Within transition-state theory on RPBE-D3(0) on r2SCAN+rVV10 geometries, one H2 molecule on free-standing monolayer h-BN with a four-atom hole (one N and its three neighbours) whose 6 rim atoms each carry one H (remark: not checked against measurements; rough, by a factor of ten or more; no tunnelling) is found to have a log10 of the rate of crossing the barrier through the sheet in s⁻¹ (per opening, from the gas at 1 bar, 25 °C) of -0.5 and a log10 of the rate of crossing the barrier through the sheet in s⁻¹ (per opening, from the gas at 1 bar, 400 °C) of 4.0.